Calculated properties

HSE06 (relaxed in HSE06) run on chlorine substituting for oxygen in amorphous InGaZnO4 with a low density of 5.53 g/cm³, at an O position whose bonds to In were 2.14, 2.18, 2.25 and 2.26 Å long before the defect was created (remark: a learned potential made the glass; not checked against measurements; one site in one model; the ion has left its site, so it's more like an interstitial near a neutral vacancy) finished: (-/+) charge transition level below the CBM = -0.35 eV